Computed values

According to HSE06, B$_{2}$P$_{2}$O$_{7}$F$_{2}$ (P$\bar{1}$) has a calculated electronic band gap of 9.2 eV.
At the Meep, on r2SCAN with the gap of HSE06 level, HfPt$_{3}$K$_{2}$S$_{6}$ (R$\bar{3}$m) shows a wire-grid polarisation extinction ratio for 193 nm light of 32.5 dB and a TM transmittance of the wire-grid polarizer at 193 nm of 26 %.
At the r2SCAN+rVV10 level, a TiOS(100) slab (I4/m) shows an ionisation energy of 6.0 eV.
At the AMSET in r2SCAN level, SnScS$_{3}$ (R$\bar{3}$) (temperature: 300, carriers: holes, doping: 19) shows an AMSET hole drift mobility at T = 300 K of 10 cm² V⁻¹ s⁻¹, a Seebeck coefficient calculated with AMSET at 300 K and a hole concentration of 10¹⁹ cm⁻³ of 419 μV/K and a maximum p-type power factor at 300 K from AMSET of 29.3 μW/(cm K²).
At the r2SCAN+rVV10 level, Ge$_{3}$TeSe$_{2}$ (P3m1) shows a density ρ of 5.74 g/cm3, an energy above the convex hull of competing phases of 56 meV/atom and an atomization energy per atom of 3.47 eV per atom.
At the r²SCAN level, Ti$_{4}$Na$_{3}$O$_{8}$ (R$\bar{3}$m) (remark: the magnetic order is undecided) shows a magnetic moment of 0.0 μB per atom.
As measured, Sb2Te3 (R-3m) has a thermal conductivity of 1 W/(m K) (along c, bulk, approximate). According to r2SCAN+rVV10, Sb$_{2}$Te$_{3}$ (antimony telluride) (C2/m) (temperature: 300) has a c-axis κ$_{lat}$ at 300 K from first-principles Boltzmann transport (r²SCAN) of 1.09 W/(m K).
According to r2SCAN+U, CuRb$_{3}$O$_{2}$ (P2$_{1}$/c) (temperature: 300) has a r²SCAN+U Boltzmann transport lattice thermal conductivity κ$_{lat}$ along [001] at 300 K of 0.73 W/(m K).